{"formula": "hexagonal TcBaO3", "xc": "r²SCAN", "magnetic moment [μB/atom]": 0.00}